Compound	Space group	Case	Theory	WF [eV]
tantalum tungsten boride TaWB	Cmcm	(001) slab, TaWB-terminated, with TaWB beneath	r²SCAN	3.89
tantalum cobalt phosphide TaCoP	Pnma	(100) slab, Co-terminated, with P beneath	r²SCAN	4.61